First-principles data

Crystal, Symmetry, System, Theory, Remark, Result
orthorhombic In₅PAs₄, Imm2, "under biaxial strain of +2.25% in the (100) plane, other dimensions fixed", GFN1-xTB (tight binding), -, E_strain 10.30 meV per atom; average of the two in-plane principal stresses (tension taken as positive) 2.513 GPa
tetragonal Hf₃FeIr₂, P4/mmm, (001) in-plane biaxial strain of +2.4%, r²SCAN+rVV10, doubtful, D(E) averaged from about 0.2 eV below to about 0.2 eV above E_F 0.633 states/eV per atom
C2H6N4S2, P21/c, -, r²SCAN+rVV10, doubtful, hole effective mass (harmonic mean over directions) 2.535 m₀
orthorhombic AuC₆F₅, Cmcm, -, rev-vdW-DF2, -, photon energy at which the absorption coefficient reaches 10 μm⁻¹ 2.449 eV; R(589 nm) 16.78 %; n(589 nm) 2.388; k (589 nm) 0.000; n(193 nm) 1.463; k (193 nm) 0.651
Hf3In, P63/mmc, -, HSE, doubtful: it includes the strain energy of another functional's geometry, E_form -0.14 eV/atom
alpha-oxygen (O), -, "uniaxial ε_[010] = +2%, ε_⊥ = 0", BEEF-vdW, doubtful: a reported test of magnetic order or of stability may not show what is said of it, net magnetic moment μ 1.00 Bohr magnetons per atom
hexagonal WTaS₄, P6̄m2, -, LDA, -, volume per atom 17.7 A^3/atom
GeTe3, P21/m, -, r²SCAN+rVV10, -, volume per atom 29.0 A^3/atom
tetragonal AgSbF₄, P4/mmm, -, LDA, -, E_form -1.99 eV/atom
monoclinic Ir₆Cu₃AlIn₂, C2/m, -, GGA-PBEsol, -, density 15.53 g/cc; mean NN distance 2.625 Å; a 9.218 Å; lattice constant b 5.578 Å; c-axis lattice parameter 6.673 Å; β (conventional cell) 93.98 deg
zinc-blende ZnS, F4̄3m, -, TM, -, ΔE (vs. P63mc phase) -1.46 meV per atom
Pt2Cu3Au3, P2/m, P2/m order with 53% unlike pairs, SevenNet-0 (machine-learned potential), -, volume per atom 15.5 A^3/atom
trigonal Nb₅TiC₃N₃, P3m1, -, r²SCAN, -, net magnetic moment μ 0.12 Bohr magnetons per atom
La2Cu2AlGa5, Amm2, -1.2% uniaxial strain along [001], GGA-PBEsol, -, computed bandgap 0.00 eV
ZrTaTi6, Amm2, -, HSEsol, -, computed bandgap 0.00 eV
GaBN2, P3m1, +2% biaxial strain in the (0001) plane, QSGW, -, computed lowest direct band-gap energy E_dir 5.543 eV